Calculated properties

Q: What does r²SCAN give for AgAlZn4 in F-43m?
A: The occupation n_4d per Ag atom is 9.8, the centre of gravity of the occupied Ag 4d states with respect to the Fermi energy is -5.46 eV, the occupation n_3d per Zn atom is 10, the centre of gravity of the occupied Zn 3d states with respect to the Fermi energy is -8.35 eV, the occupation n_3p per Al atom is 3.2 and the centre of gravity of the occupied Al 3p states with respect to the Fermi energy is -4.11 eV.